Zr_Si defect 2.1 Å beneath the Sc-terminated (010) surface of ScSi, cell axes ordered c < a < b, Zr displaced from the lattice site after relaxation; RPBE on rescaled rev-vdW-DF2 geometries (remark: the same calculation in rev-vdW-DF2 missed its lab check on pure metals; a host atom moved far off its site); E_sub (Zr replacing Si, solid Zr and Si as references) 2.87 eV